Simulation summary

With r2SCAN, we obtain for Ni2RhPt (I4/mmm) a 400–700 nm absorption cross section per volume of a sphere in water in the small-particle limit of 12 μm²/μm³ and a 700–1350 nm absorption cross section per volume of a sphere in water in the small-particle limit of 2.8 μm²/μm³.

With r2SCAN, we obtain for Zr2Pd (I4/mcm) a 400–700 nm absorption cross section per volume of a sphere in water in the small-particle limit of 17 μm²/μm³ and a 700–1350 nm absorption cross section per volume of a sphere in water in the small-particle limit of 3.9 μm²/μm³.

Calculations on Sr₂Pt₅Au₅ (Pmmm, no. 47) with r2SCAN yield a 400–700 nm absorption cross section per volume of a sphere in water in the small-particle limit of 17 μm²/μm³ and a 700–1350 nm absorption cross section per volume of a sphere in water in the small-particle limit of 4.4 μm²/μm³.

With r2SCAN, we obtain for HfNi7 (Fm-3m) a 400–700 nm absorption cross section per volume of a sphere in water in the small-particle limit of 14 μm²/μm³ and a 700–1350 nm absorption cross section per volume of a sphere in water in the small-particle limit of 3.8 μm²/μm³.

With r2SCAN, we obtain for Ba₂IrPd₃Sb₄ (P-4m2, no. 115) a 400–700 nm absorption cross section per volume of a sphere in water in the small-particle limit of 25 μm²/μm³ and a 700–1350 nm absorption cross section per volume of a sphere in water in the small-particle limit of 7.6 μm²/μm³.

With r2SCAN, we obtain for IrPtZn6 (Fmmm) a 400–700 nm absorption cross section per volume of a sphere in water in the small-particle limit of 16 μm²/μm³ and a 700–1350 nm absorption cross section per volume of a sphere in water in the small-particle limit of 4.2 μm²/μm³.

With r2SCAN, we obtain for Zr₂Sn₃ (C2/m, no. 12) a 400–700 nm absorption cross section per volume of a sphere in water in the small-particle limit of 10 μm²/μm³ and a 700–1350 nm absorption cross section per volume of a sphere in water in the small-particle limit of 4.0 μm²/μm³.

Calculations on Sr₄Rh₃C₅ (C2/m, no. 12) with r2SCAN yield a 400–700 nm absorption cross section per volume of a sphere in water in the small-particle limit of 20 μm²/μm³ and a 700–1350 nm absorption cross section per volume of a sphere in water in the small-particle limit of 8.4 μm²/μm³.

With r²SCAN+rVV10, we obtain for Sr2Pd4Bi3Sb (P-4m2) a 400–700 nm absorption cross section per volume of a sphere in water in the small-particle limit of 27 μm²/μm³ and a 700–1350 nm absorption cross section per volume of a sphere in water in the small-particle limit of 6.1 μm²/μm³.

With r2SCAN, we obtain for RhCu (P4/nmm, no. 129) a 400–700 nm absorption cross section per volume of a sphere in water in the small-particle limit of 10 μm²/μm³ and a 700–1350 nm absorption cross section per volume of a sphere in water in the small-particle limit of 2.4 μm²/μm³.

With r2SCAN, we obtain for Hf2CuAuGa2 (P3m1) a 400–700 nm absorption cross section per volume of a sphere in water in the small-particle limit of 12 μm²/μm³ and a 700–1350 nm absorption cross section per volume of a sphere in water in the small-particle limit of 4.0 μm²/μm³.

With r2SCAN, we obtain for Sc6PtAs2 (P-62m) a 400–700 nm absorption cross section per volume of a sphere in water in the small-particle limit of 19 μm²/μm³ and a 700–1350 nm absorption cross section per volume of a sphere in water in the small-particle limit of 5.2 μm²/μm³.